With PET-OMAD-S (machine-learned potential), we obtain for orthorhombic In$_3$La$_2$YGa$_3$ (space group Amm2) an E$_f$ of -0.57 eV per atom.

Calculations on tin at the aluminum position (SnAl) (site 2 of 2) in rhombohedral In$_4$Al$_2$P$_3$As$_3$ (space group R3) (1 in 4) with r²SCAN yield a calculated largest energy gap near the Fermi level of 0.545 eV and a calculated E$_{LUMO}$ − E$_{HOMO}$ of 0.000 eV.

With HSE, we obtain for the orthorhombic CdHg$_2$S$_3$ (100) surface (space group Imm2) (8.3 Å film) a calculated minimum direct band gap of 1.829 eV.

Calculations on C substituting for P (site 1 of 2) in In2Al2NP3 (space group Pmm2) (1 in 12) with HSE (remark: doubtful) yield a calculated largest energy gap near the Fermi level of 0.584 eV, a net spin magnetic moment per cell of 0.500 Bohr magnetons and a max. atomic spin moment m$_s$ of 0.052 Bohr magnetons.

With HSE, we obtain for trigonal RbHgGaF$_6$ (space group P312) a calculated largest energy gap near the Fermi level of 5.178 eV and a calculated E$_{LUMO}$ − E$_{HOMO}$ of 5.178 eV.

With GGA-PBEsol, we obtain for a neutral missing hafnium atom (VHf) in tetragonal HfTiNi$_2$Cu$_2$Ga$_2$ (space group P-4m2) (32-atom cell) an average DOS within approximately ±0.4 eV of the Fermi level of 0.518 states/eV per atom.

With GGA-PBEsol, we obtain for the orthorhombic SrIn$_2$Bi (001) surface (space group Pmmn) (15.2 Å film) an average DOS within approximately ±0.2 eV of the Fermi level of 0.411 states/eV per atom.

Calculations on triclinic Cu$_4$Ge$_2$S$_2$TeSe$_3$ (space group P1) with PET-OMat-S (machine-learned potential) yield an E$_f$ of -0.22 eV per atom.

Calculations on the (100) surface of ZnTa2O6 (space group Imm2) (5.6 Å film) with HISS yield an ionization potential (IP) of 8.54 eV.

Calculations on a neutral titanium self-interstitial ($\mathrm{Ti_{i}}$) in cubic Ti$_4$As$_3$ (space group I-43d) (28-atom cell, As-rich) with rMS-RPBEl (remark: doubtful: it includes the strain energy of another functional's geometry) yield a defect formation energy of 5.02 eV.

Calculations on a neutral nitrogen self-interstitial ($\mathrm{N_{i}}$) in cubic ScZr$_6$N$_8$ (space group Fm-3m) (30-atom cell, from the pure elements) with MACE-MPA-0 (machine-learned potential) yield a defect formation energy of 2.59 eV.

With GGA-PBEsol, we obtain for the (010) surface of V2Se3 (space group Cm) (5.2 Å film) an average DOS within approximately ±0.2 eV of the Fermi level of 0.651 states/eV per atom, an electron spin polarization in an energy window around E$_F$ of 26.13 % and a max. atomic spin moment m$_s$ of 1.546 Bohr magnetons.

With MACE-MPA-0 (machine-learned potential), we obtain for monoclinic YScFe$_2$CGe$_2$ (space group Cm) (remark: without LO-TO splitting) a highest Γ-point phonon frequency of 829 1/cm.

With r²SCAN+SOC, we obtain for a neutral Sn-on-Ag antisite (site 2 of 2) in Ag2SnSb (space group P21/m) (32-atom cell, from the pure elements) (remark: doubtful: it includes the strain energy of another functional's geometry) a defect formation energy of 0.32 eV.

Calculations on Ge2C (space group I-4m2) with r²SCAN yield an E$_f$ of 0.52 eV per atom.

With r²SCAN, we obtain for Cd substituting for Ge in Mg2GeO4 (space group Fd-3m) (1 in 8) a net spin magnetic moment per cell of 2 Bohr magnetons and a max. atomic spin moment m$_s$ of 0.305 Bohr magnetons.

Calculations on Br substituting for Se (site 2 of 4) in Ta7Se12 (space group C2/m) (1 in 24) with MGGAC yield an average DOS within approximately ±0.4 eV of the Fermi level of 0.447 states/eV per atom.

With r²SCAN, we obtain for the (100) surface of Ta2Al3 (space group Fdd2) (6.8 Å film) a surface energy per unit area of 1.78 J/m2.

Calculations on trigonal RbCoBiCl$_6$ (space group P312) with HSE yield a lattice parameter a of 6.792 Å, a c-axis length of 7.311 Å, a theoretical density of 3.218 g/cm^3, a mean nearest-neighbour (NN) spacing of 2.600 Å and a separation of the closest pair of atoms of 2.478 Å.

With MS-PBEl, we obtain for hexagonal Sc$_2$HfZn$_6$ (space group P6/mmm) (remark: doubtful: it includes the strain energy of another functional's geometry) an E$_f$ of -0.34 eV per atom.

With HSE, we obtain for sulfur at the selenium position (SSe) (site 1 of 2) in tetragonal La$_5$AgSe$_8$ (space group I-4) (1 in 16) a calculated largest energy gap near the Fermi level of 2.155 eV and a calculated E$_{LUMO}$ − E$_{HOMO}$ of 2.155 eV.

Calculations on Hg substituting for Ag in KAgF6 (space group R-3m) (1 in 4) with r²SCAN (remark: doubtful: two programs disagree under PBEsol) yield a mean dopant-site bond length (CN = 6) of 2.012 Å.

With r²SCAN, we obtain for a neutral missing cobalt atom (VCo) in cubic Nb$_3$Co (space group Pm-3n) (32-atom cell, Nb-rich) a defect formation energy of 3.35 eV.

Calculations on orthorhombic Sc$_4$BiTe$_3$ (space group Cmmm) with HSE yield an E$_f$ of -1.15 eV per atom.

Calculations on triclinic Sr$_2$Ca$_2$MgAg (space group P-1) with GGA-PBEsol (remark: doubtful: the cell and its end members may not have kept one structure) yield an enthalpy of mixing ΔH$_{mix}$ from the C2/m end members SrCaAg and SrCaMg of 15.31 meV per atom.

Calculations on the tetragonal Ta$_5$Ga$_3$ (101) surface (space group I4/mcm) (11.3 Å film) with HSE yield a calculated E$_{gap}$ of 0.00 eV.

Calculations on rhombohedral Zr$_6$Fe$_7$ (space group R-3m) with EAM (force field) yield an average volume per atom of 15.0 A^3/atom.

Calculations on the tetragonal Na$_4$SnSe$_4$ (001) surface (space group P-42$_1$c) (10.9 Å film) with LDA yield an ionization potential (IP) of 5.64 eV.

Calculations on NiSbTe (space group P213) with PBEsol+DMFT yield a maximum PM-phase persistent d-shell moment of 0.095 Bohr magnetons, a highest instantaneous on-site magnetic moment of the d electrons of 0.995 Bohr magnetons and a quasi-particle mass in units of the bare band mass of 1.214.

Calculations on orthorhombic V$_3$Ni$_2$ (space group Fmmm) with SOGGA yield an average DOS within approximately ±0.4 eV of the Fermi level of 0.939 states/eV per atom.

With GGA-PBEsol, we obtain for aluminum at the silicon position (AlSi) in hexagonal YCuSi (space group P6$_3$/mmc) (1 in 8) an average DOS within approximately ±0.4 eV of the Fermi level of 0.467 states/eV per atom.

With WC, we obtain for a neutral palladium self-interstitial ($\mathrm{Pd_{i}}$) in hexagonal LaYPd$_4$Al$_2$ (space group P-6m2) (32-atom cell, from the pure elements) (remark: doubtful: it includes the strain energy of another functional's geometry) a defect formation energy of -0.67 eV.